Simulation summary

We ran PBEsol (partly with r2SCAN force constants) + T-matrix and Boltzmann transport on silicon vacancies in beta-silicon nitride [P6₃/m] (charge state -4, free-carrier scattering neglected, defect concentration 1 × 10²⁰ cm⁻³, directionally averaged) (remark: the same calculation in r2SCAN missed its lab check on dopants that give free carriers; the defect's scattering is probably a little low; this method makes the pure crystal's conductivity far too high; a defect's relative effect may be much too large; a lower structure may have been missed; this charge state may not be the stable one) and found that its κL reduction at room temperature is 60 %.
We ran RPBE//rev-vdW-DF2 on the reaction CH3CH2CH2CH3* → CH3CH2CH2CH2* + H* on Si-terminated tetragonal WSi2(112) and found that its transition-state energy relative to the gas-phase reactant is 1.76 eV.
We ran PBE0-D3(BJ)/SMD//B3LYP-D4 on the aqueous cleavage of the Ge-Ge bond of Ge(GeH3)(OH)2-GeH3 (a cluster model of germanium) by water (3 further explicit waters, in pure water, associative path) (remark: this method missed its lab check; ωB97M-V's barriers for Ge and SiGe are far above those from measured etch rates) and found that its ΔG‡(25 °C, largest rise from reactants or any earlier minimum) is 129.7 kJ/mol and its log₁₀(k_TST/s⁻¹) per bond (pure H₂O, 25 °C) is -9.9.
We ran transition-state theory on ωB97M-V//r2SCAN+rVV10 on the reaction [C4H9S]* + Hf(NEtMe)4 → NEtMe* + [C4H9S]Hf(NEtMe)3 (Hf(NEtMe)4 = tetrakis(ethylmethylamido)hafnium) at a full inhibitor layer of butanethiol (bound by BuSH + OH* → C4H9S* + H2O; 3.3 per nm²) on a-HfO₂ with a surface OH coverage of 6.7 per nm² (10 Pa gas pressure, 1.19 nm² cell) (remark: not checked against measurements; from a constrained structure, not a true saddle; one patch of a glass that a learned potential made; with estimated vibrations) and found that its base-10 logarithm of the unimolecular rate constant from the adsorbed state in s⁻¹ at 250 °C is 1.5.
When Ni(CH2CHCH2)Cp adsorbed on Ni/Si-terminated NiSi(010) (axes b < a < c) is calculated with optB88-vdW//rev-vdW-DF2 (remark: the same calculation in rev-vdW-DF2 missed its lab check on binding energies), the adsorption free energy in the harmonic approximation at 200 °C and 10 Pa is -0.81 eV, the adsorption free energy in the harmonic approximation at 300 °C and 10 Pa is -0.52 eV and the adsorption free energy in the harmonic approximation at 400 °C and 10 Pa is -0.24 eV.
When the gas-phase reaction ZnMe(StBu) → ZnMe(SH) + Me2C=CH2 is calculated with transition-state theory on r2SCAN-D4//PBE0-D3(BJ) (remark: not checked against measurements), the log10 of the high-pressure-limit unimolecular rate constant k∞ in s⁻¹ at 200 °C is -7.7, the log10 of the high-pressure-limit unimolecular rate constant k∞ in s⁻¹ at 300 °C is -3.8 and the log10 of the high-pressure-limit unimolecular rate constant k∞ in s⁻¹ at 400 °C is -1.1.
When the reaction CH3O* → CH3* + O* on Al/Co-terminated CoAl(110) is calculated with rev-vdW-DF2 (remark: this method missed its lab check), the energy barrier for the surface reaction from the adsorbed initial state is 1.43 eV.
We ran ωB97X-D3(BJ) on the entrance-channel complex of Al(CH₃)₃(g) + SiH₃OSiOSiH₃(g) → Al(Si(CH₃)(OSiH₃)₂)(CH₃)₂(g) (singlet; second reactant: a molecular model of a twofold Si, which is a silylene; surface modeled: silica) and found that its Al-C bond length (bond that breaks during the reaction) is 2.06 Å, its Al–C Mayer BO (bond cleaved in the reaction) is 0.74, its Al–Si separation for the bond created by the reaction is 2.82 Å, its Mayer bond order of the Al–Si bond formed in the reaction is 0.12, its Si–C separation for the bond created by the reaction is 2.45 Å and its Mayer bond order of the Si–C bond formed in the reaction is 0.40.
We ran ωB97M-V/SMD//B3LYP-D4 on OH⁻-mediated Si–O cleavage of SiF₃-OGe(OH)₃, a cluster model of oxidized SiGe, in aqueous solution (3 added explicit waters, c(etchant) = 1 mol/L, along the associative path) (remark: this method missed its lab check) and found that its Gibbs free energy of the third intermediate (adduct) relative to the separated reactants at 25 °C is -45.4 kJ/mol and its Gibbs energy ΔG of the post-reactive complex relative to the reactants at infinite separation (25 °C) is -79.4 kJ/mol.
When MoCl5 adsorbed on a full inhibitor layer of (dimethylamino)trimethylsilane (bound by SiMe3(NMe2) + H* → SiC3H9* + C2H7N; 2.8 per nm²), less one molecule per cell, on amorphous SiO2 with 4.1 OH per nm² (1.45 nm² cell, gas at 10 Pa) is calculated with transition-state theory on HSE06-D3(BJ)//r2SCAN+rVV10 (remark: not checked against measurements; one patch of a glass that a learned potential made; the slab has a lower form; with estimated vibrations), the log10 θeq of the intact molecule at 400 °C, neglecting reactions is -7.5.
We ran r2SCAN+rVV10 on a free-standing (101) film of 8 cation layers cut from polar orthorhombic (Pca21) ZrO2 (polar axis c, with 1 × (O replaced by 2 F) on each face per 37 Å² cell, faces named by its polarization as cut) (remark: not checked against measurements; the film left that phase as it relaxed, and what it became depends on the search) and found that its mean bond length of F bound to 1 cation (at the polarization's positive face) is 1.92 Å, its mean Bader charge of F bound to 1 cation (at the polarization's positive face) is -0.70 e, its mean M–(μ_2-F) bond distance on the face with positive bound charge is 2.20 Å, its mean Bader charge qB of μ_2-F at the surface on the positive side of the polarization is -0.78 e, its mean M–(μ_3-O) bond distance on the face with positive bound charge is 2.11 Å and its mean Bader charge qB of μ_3-O at the surface on the positive side of the polarization is -1.30 e.
When an In atom (bonded to 5 O; 2.95 Å from the defect) at interstitial H (charge -1; as H on metal; nearest metals Zn at 1.7 Å, Zn at 1.8 Å, In at 2.6 Å, In at 2.9 Å and Ga at 3.0 Å) in amorphous oxide with a metal composition of In:Ga:Zn = 5:1:6 is calculated with r2SCAN (remark: such values missed their lab check, which had only other elements; a learned potential made the glass; usually not the lowest form at this charge), the ¹¹⁵In quadrupole coupling C_Q (eQV_zz/h) is 329 MHz and the asymmetry parameter of the nuclear quadrupole interaction is 0.30.